Calculated properties

[r²SCAN+U] NiSnO3 (R3c): total magnetic moment per atom = 0.0 Bohr magnetons per atom
[r²SCAN] SrCdOS (P6₃mc): total magnetic moment per atom = 0.0 Bohr magnetons per atom
[r²SCAN+rVV10] In₂NbS₂ (R3m): total magnetic moment per atom = 0.0 Bohr magnetons per atom
[r²SCAN+rVV10] Cd₂SbI (Pna2₁): total magnetic moment per atom = 0.0 Bohr magnetons per atom
[r²SCAN+rVV10] CdTe (P4₂/mnm): total magnetic moment per atom = 0.0 Bohr magnetons per atom
[r²SCAN+rVV10] BaIn₂Te₄ (Cccm): total magnetic moment per atom = 0.0 Bohr magnetons per atom
[r²SCAN] Ir2Te5 (P-1): total magnetic moment per atom = 0.0 Bohr magnetons per atom
[HSE06+D3] As₂TeSe₂ (R-3m): total magnetic moment per atom = 0.0 Bohr magnetons per atom